Simulation summary

1. AlIn2As3 in No. 186, substitutional cadmium impurity at the indium site (CdIn) (site 1 of 2), 1 out of 16: DFT (LDA) (remark: doubtful: it includes the strain energy of another functional's geometry) ΔE_sub 0.71 eV
2. PdMg5 in No. 157, substitutional platinum impurity at the palladium site (PtPd), 1 out of 12: r2SCAN+rVV10 (remark: doubtful: it includes the strain energy of another functional's geometry) ΔE_sub -0.56 eV
3. Cu2ZnSnS4 in Pmn21, Hg substituting for Zn, 1 in 4: vdW-DF2 (remark: doubtful: it includes the strain energy of another functional's geometry) ΔE_sub 1.92 eV
4. rock-salt ZnO in Fm-3m, P substituting for O, 1 in 27: DFT (LDA) (remark: doubtful: it includes the strain energy of another functional's geometry) ΔE_sub 5.90 eV